Simulation summary

Formula; Case; Theory; Remark; Result
Mo(110) surface with a 1/2 ML (2×1) oxygen overlayer in threefold sites; "surface Mo atom (bonded to 2 O and 10 Mo, and to O of the adsorbate; 1.1 Å below the adsorbate-free surface's top heavy atom) beside intact adsorbed HCOOH, coverage 0.89 per nm²"; r2SCAN+rVV10; at best metastable, as a reacted form is lower; "shortest Mo–O bond length 2.04 angstrom; longest Mo-O bond distance 2.07 angstrom; lower end of the Mo–Mo bond-length range 2.61 angstrom; longest Mo–Mo bond length 3.20 angstrom; molybdenum–oxygen bond distance to the adsorbate 2.36 angstrom"
aminated monoclinic HfO2(001) (bridging NH2: 3.8 nm⁻², bridging OH: 3.8 nm⁻²); "Mo atom (in ClMoO2; bonded to 2 O and Cl, and to 2 O and N of the surface) of the adsorbed product of the step N-H* + MoO2Cl2 → N-MoO2Cl* + HCl, coverage 0.95 per nm²"; r2SCAN+rVV10; "the surface is metastable, as it has a lower form; the product may have lower forms"; "shortest Mo–O bond length 1.68 angstrom; longest Mo-O bond distance 1.79 angstrom; bond distance R(Mo–Cl) 2.36 angstrom; min. Mo-O bond length (to surface) 2.00 angstrom; longest Mo–O bond length to the surface 2.44 angstrom; bond length between adsorbate Mo and surface N 2.06 angstrom"